rhombohedral La2Ru2Zn15 (#166)
functional: r2SCAN
⟨V_Bader⟩(La): 22.1 Å3
⟨V_Bader⟩(Ru): 18.2 Å3
⟨V_Bader⟩(Zn): 15.0 Å3